{"formula": "NbMo5", "sg": "Cmmm, no. 65", "xc": "PBEsol", "compression modulus [GPa]": 263}
{"formula": "PbMg2Cl6", "sg": "P-31m", "xc": "MACE-MPA-0 (machine-learned potential)", "compression modulus [GPa]": 31}
{"formula": "CeRuSbO", "sg": "P4/nmm", "xc": "MACE-MPA-0 (machine-learned potential)", "compression modulus [GPa]": 100}
{"formula": "ordered TiNBr0.5I0.5", "sg": "Pmm2, no. 25", "xc": "r2SCAN+D3(BJ)", "compression modulus [GPa]": 49}
{"formula": "VMo7", "sg": "P4/mmm, no. 123", "xc": "PET-OMat-S (machine-learned potential)", "compression modulus [GPa]": 243}
{"formula": "Cu7Cd", "sg": "Fm-3m", "xc": "GFN1-xTB (tight binding)", "compression modulus [GPa]": 68}
{"formula": "Ba2CoPtN", "sg": "P4/mmm", "xc": "PBEsol", "remark": "not the ground state; doubtful", "compression modulus [GPa]": 77}
{"formula": "WNi3", "sg": "Pm-3n", "xc": "r2SCAN", "compression modulus [GPa]": 268}
{"formula": "Li2InAlS2TeSe", "sg": "P1", "xc": "PET-MAD-S 1.6 (machine-learned potential)", "compression modulus [GPa]": 37}
{"formula": "LaAu2Hg2", "sg": "I4/mmm, no. 139", "xc": "PBEsol", "compression modulus [GPa]": 91}
{"formula": "ZnNi2Br6", "sg": "P-31m, no. 162", "case": "lattice parameters set to CdNi2Br6 values", "xc": "rVV10", "compression modulus [GPa]": 19}
{"formula": "Pd2Pb3", "sg": "P63/mmc, no. 194", "xc": "PET-OMAD-S (machine-learned potential)", "compression modulus [GPa]": 74}
{"formula": "ZrPt2Ga", "sg": "P42/mmc, no. 131", "xc": "SevenNet-0 (machine-learned potential)", "compression modulus [GPa]": 181}
{"formula": "CdCu3S3Se", "sg": "Pmm2, no. 25", "xc": "PET-OMAD-S (machine-learned potential)", "compression modulus [GPa]": 80}
{"formula": "rock-salt YAs", "sg": "Fm-3m, no. 225", "xc": "r2SCAN", "compression modulus [GPa]": 82}
{"formula": "La6C2SnSb", "sg": "Fm-3m, no. 225", "xc": "WC", "compression modulus [GPa]": 69}
{"formula": "Ru4Ni5", "sg": "I4/mmm", "xc": "r2SCAN", "compression modulus [GPa]": 266}
{"formula": "NbZn2In", "sg": "P4/mmm", "case": "on the lattice of NbZn2Al", "xc": "PET-MAD-S 1.6 (machine-learned potential)", "compression modulus [GPa]": 176}
{"formula": "Na2ThP2", "sg": "P-3m1", "xc": "HSE06", "compression modulus [GPa]": 51}
{"formula": "Rb2MgH4", "sg": "I4/mmm, no. 139", "case": "lattice parameters set to Cs2MgH4 values", "xc": "MACE-MPA-0 (machine-learned potential)", "compression modulus [GPa]": 15}
{"formula": "Zr3Mo5", "sg": "Im-3m, no. 229", "xc": "r2SCAN", "compression modulus [GPa]": 179}
{"formula": "CrTa4VB6", "sg": "P2/m, no. 10", "xc": "PBEsol", "compression modulus [GPa]": 263}
{"formula": "TiV2N", "sg": "P4/nmm", "case": "on the lattice of ZrV2N", "xc": "PET-OMat-S (machine-learned potential)", "compression modulus [GPa]": 135}
{"formula": "Ag2HgGeS2Se2", "sg": "Fmm2, no. 42", "xc": "MACE-MPA-0+D3(BJ) (machine-learned potential)", "compression modulus [GPa]": 54}